Simulation summary

beta-Si<sub>3</sub>N<sub>4</sub> in No. 176, (21-30) slab; r2SCAN meta-GGA; surface energy per unit area: 2.44 J/m²; vs measured: Si3N4 (phase not stated): mean surface energy = 1.8 J/m² (clean powder)
intermetallic Mg<sub>3</sub>Rh<sub>4</sub>Pb in No. 166, (0001) slab; r2SCAN meta-GGA; surface energy per unit area: 1.71 J/m²
Rh4InAs3 in Pm, (101) surface; r2SCAN meta-GGA; surface energy per unit area: 1.27 J/m²
ilmenite-type MgGeO<sub>3</sub> in No. 148, (10-14) slab; r2SCAN meta-GGA; surface energy per unit area: 1.39 J/m²